## polar orthorhombic (Pca21) Hf0.5Zr0.5O2 with Y on 12.5% of the cation sites and compensating vacancies on 3.12% of the O sites, (001) film at -2% biaxial strain, one quasi-random Hf14Zr14Y4O62 cell
r2SCAN+rVV10 results
volume per cation site: 33.31 Å³
mean polar displacement of the anions from their fluorite sites: 0.238 Å
mean in-plane stress (positive if tensile): -9.2 GPa

## the gas-phase reaction Ir(thd)(CO)2 → Ir(thd)(CO) + CO, thd: 2,2,6,6-tetramethyl-3,5-heptanedionato
a collision-limit estimate on CCSD(T)//PBE0-D3(BJ) results
remark: not checked against measurements
log10 of an upper bound on the high-pressure rate constant in s⁻¹ (200 °C): -12.8
log10 of an upper bound on the high-pressure rate constant in s⁻¹ (300 °C): -7.3
log10 of an upper bound on the high-pressure rate constant in s⁻¹ (400 °C): -3.5

## Ru(0001), with a quarter layer of O in hcp hollows (2×2), O atom (bonded to H and S; donating an H bond to O) of intact adsorbed MeSO3H, coverage 0.99 per nm²
RPBE ΔSCF on r2SCAN+rVV10 geometries results
remark: not checked against measurements; at best metastable, as a reacted form is lower
core-level O 1s binding-energy shift (relative to O bonded to H and S in gaseous MeSO3H, after adding the adsorbate-free surface's work function): -2.08 eV

## AlH(CH3)2I(ads) → Al(CH3)2I(ads) + H(ads) on Al-terminated Al3Ta(110)
harmonic transition-state theory on RPBE//rev-vdW-DF2 results
remark: the saddle is mainly another motion than the bond's breaking
log10 of the forward rate constant in s⁻¹ (200 °C): 1.7
log10 of the forward rate constant in s⁻¹ (300 °C): 3.3
log10 of the forward rate constant in s⁻¹ (400 °C): 4.4
log10 of the backward rate constant in s⁻¹ (300 °C, per site at unit coverages): 6.2

## Lu2Ni12As7 in P-6, #174, r2SCAN structure
r2SCAN + Boltzmann transport with a constant mean free path results
remark: not checked against measurements
transverse orbital magnetoresistance Δρ/ρ (averaged over three axes, with field times mean free path at 100 T nm): 2.6 %
transverse orbital magnetoresistance Δρ/ρ (averaged over three axes, with field times mean free path at 1000 T nm): 83 %
longitudinal orbital magnetoresistance Δρ/ρ (averaged over three axes, with field times mean free path at 100 T nm): 1.3 %
longitudinal orbital magnetoresistance Δρ/ρ (averaged over three axes, with field times mean free path at 1000 T nm): 23 %

## zinc-blende SiGe in F-43m, Pt on Si's site, an ordered alloy, net spin 1 μB at charge -1 and 0 μB at charge -2
DFT-HSE06 results
remark: the same atoms are lower as another defect; the spin is unsure
transition level above valence band (-1/-2): 1.08 eV
transition level below conduction band (-1/-2): 0.01 eV

## zinc-blende GaP in F-43m, interstitial Cu
r2SCAN with HSE06 band edges results
remark: a lower state may be missing
highest stable charge: 1 e
lowest stable charge: 0.00 e

## gas-phase dissociative electron attachment e⁻ + styrene → Ph⁻ + C2H3
r2SCAN-D4//ωB97X-D3(BJ) results
remark: not checked against measurements
thermochemical threshold energy at 0 K: 3.74 eV

## monoclinic HfO2 in P21/c, P on O's site, on the O site with 3 Hf neighbours at a mean 2.08 Å, net spin 0 μB at charge +7 and 1 μB at charge +6
DD-r2SCAN results
remark: it has rearranged away from the named sites; one charge is never the lowest (negative U); an unsure charge correction; the host also self-traps holes; such barriers missed their lab check, and real ones can be far lower
classical capture barrier from the configuration-coordinate curves (hole capture at charge +6): 0.10 eV
Marcus capture barrier (hole capture at charge +6): 0.20 eV

## amorphous In-Ga-Zn-O (In:Ga:Zn = 1:1:2), O atom (bonded to 2 In and 2 Zn; 2.69 Å from the defect) at interstitial H (charge +1; as a hydroxyl; nearest metals Ga at 2.4 Å, Zn at 2.5 Å, Zn at 2.6 Å, Zn at 2.8 Å and Ga at 2.9 Å)
DFT-r2SCAN results
remark: not checked against measurements; a learned potential made the glass; without the cell's charged background, about 0.2 eV higher per unit of positive charge; with the core hole its sign may differ
initial-state O 1s binding-energy shift (relative to its element's mean in the defect-free film): 0.30 eV
initial-state O 1s binding-energy shift (relative to the same atom without the defect): 0.05 eV

## clean AlN(10-10) surface, C atom (in C4H12NSi; bonded to 3 H and N; one of 2 alike) of reacted SiMe3(NMe2) (split into C4H12NSi (on Al and N) and CH3 (on Al)), coverage 1.08 per nm²
r2SCAN ΔSCF on r2SCAN+rVV10 geometries results
remark: its lab check passed, but had no case like this; other products may be lower
core-level C 1s binding energy (from the vacuum level of the adsorbate-free surface, calibrated to one measured line): 291.16 eV

## WC in P-6m2, free-standing 0.6 nm diameter [2-1-10] nanowire, 8 atoms per repeat, as W4C4
PBEsol + non-self-consistent spin-orbit coupling on rescaled r2SCAN geometries results
density of states at the Fermi level: 0.643 states/(eV atom)

## amorphous SiO2 surface carrying 4.1 × 10¹⁴ OH/cm², band of the antisymmetric N-C stretch of CH3 bonded to N (mixed with the rock of CH3 bonded to N; one mode per cell) at the reacting site before the step O-H* + O-Hf(C5H5)(NMe2)2* → (O)2Hf(C5H5)(NMe2)* + HNMe2 (earlier: HfCp(NMe2)3 binds at O-H and loses NMe2 as HNMe2), 1.5 nm² cell
r2SCAN+rVV10 results
remark: not checked against measurements; one small patch, and a learned potential made the glass
infrared intensity (per cell, field normal to the surface): 1.1 km/mol

## pair of neutral Co and Sb atoms in vacuum, lowest electronic state found, spin-unrestricted
scalar-relativistic PBE0 results
remark: unlike r2SCAN's
net number of unpaired spins (1.4 Å apart): 4
net number of unpaired spins (1.5 Å apart): 4

## polar Pca2₁ orthorhombic ZrO2, clamped to the polar phase's (001) plane at +1% biaxial strain, in its own lowest orientation
r2SCAN+rVV10 results
effective coordination number of Zr: 6.7
mean bond length of Zr: 2.151 Å
effective coordination number of O: 3.4
mean bond length of O: 2.150 Å

## gas-phase reaction GaH2(NEt2) → GaH + HNEt2
PBE0-D3(BJ) results
remark: not checked against measurements
activation enthalpy at 298 K (one step): 232.2 kJ/mol
activation entropy at 298 K and 1 bar (one step): 4 J/(mol K)

## adlayer of TiCp on Si-terminated C49-TiSi2(021) (axes a < c < b), 1.9 nm² cell
optB88-vdW//rev-vdW-DF2 results
remark: not checked against measurements
mean formation energy per adsorbate (0.5 per nm², against Ti(s), CH4(g) and H2(g)): 2.84 eV
mean formation energy per adsorbate (1.1 per nm², against Ti(s), CH4(g) and H2(g)): 2.86 eV
mean formation energy per adsorbate (1.6 per nm², against Ti(s), CH4(g) and H2(g)): 2.86 eV
mean formation energy per adsorbate (2.1 per nm², against Ti(s), CH4(g) and H2(g)): 2.98 eV
mean formation energy per adsorbate (2.6 per nm², against Ti(s), CH4(g) and H2(g)): 3.17 eV
mean formation energy per adsorbate (3.2 per nm², against Ti(s), CH4(g) and H2(g)): 3.33 eV

## iridium (Ir) in Fm-3m, #225, close-packed ledge of type A, with a fourfold microfacet, on (111)-oriented surfaces, unreconstructed, one layer high, from the vicinal (112) surface with terraces 6.3 Å wide
DFT-PBEsol results
remark: such dipoles came out smaller than the few measured ones
step dipole moment per period (positive if it lowers the work function): 0.126 D

## electron-impact ion-pair formation from gas-phase MoBr2(CO) producing MoBr2⁻ and CO⁺
PBE0-D3(BJ)//ωB97X-D3(BJ) results
remark: not checked against measurements
thermochemical threshold energy at 0 K: 12.64 eV

## P occupying an interfacial Si site in the coincidence-matched Si-terminated CoSi2(111)/N-terminated WC-type TaN(0001) heterostructure, one solute atom per 0.86 nm², matched at 7:12 surface cells, rotated by 10.9°, TaN strained by -2.2% and -2.2%
RPBE results
remark: the same calculation in r2SCAN missed its lab check; an idealized interface, with no sites tried inside the TaN; a lower structure may exist; the clean interface may be only metastable; the conductor would break within itself first; the fracture surfaces are metastable
Rice-Wang change in the work of separation per solute atom (negative if embrittling) (solute on the CoSi2 fracture surface): -0.61 eV

## CrB-type calcium monosilicide
DFT-PBEsol results
remark: not checked against measurements
ballistic conductance per area (across the (001) plane): 0.381 ×10¹⁵ S/m²
ballistic conductance per area (across the (100) plane): 0.288 ×10¹⁵ S/m²
ballistic conductance per area (across the (010) plane): 0.205 ×10¹⁵ S/m²
ballistic conductance per area (across the (110) plane): 0.290 ×10¹⁵ S/m²
ballistic conductance per area (across the (101) plane): 0.354 ×10¹⁵ S/m²
ballistic conductance per area (across the (011) plane): 0.365 ×10¹⁵ S/m²

## gas-phase dissociative ionization e⁻ + InMe(nPr) → In(nPr) + CH3⁺ + 2 e⁻
ωB97M-V//ωB97X-D3(BJ) results
remark: not checked against measurements
thermochemical threshold energy at 0 K: 10.92 eV

## gaseous Al(SiH3), name: (silyl)aluminium
ωB97X-D3(BJ) results
Hirshfeld charge on the Al atom: 0.20 e
Hirshfeld charge on the silyl ligand: -0.20 e

## gas-phase dissociative electron attachment e⁻ + TaF4(OtBu) → TaF3(OtBu) + F⁻
ωB97M-V//ωB97X-D3(BJ) results
remark: not checked against measurements
thermochemical threshold energy at 0 K: 2.73 eV